First-principles data

With ωB97M(2) with measured sublimation enthalpies, we obtain for the reaction Pt(MeCp)(CH3)3(g) + 13 O2(g) → Pt(s) + 9 CO2(g) + 8 H2O(g) (remark: the same calculation in ωB97M-V missed its lab check) a reaction enthalpy ΔH at T = 298 K of -57.46 eV.
With CCSD(T) with measured sublimation enthalpies and rev-vdW-DF2's formation energy of the solid, we obtain for the reaction MoF5(g) + 17/12 Si3H8(g) → MoSi2(s) + 1/4 SiF4(g) + 2 SiF2(g) + 17/3 H2(g) a reaction enthalpy ΔH at T = 298 K of -6.99 eV.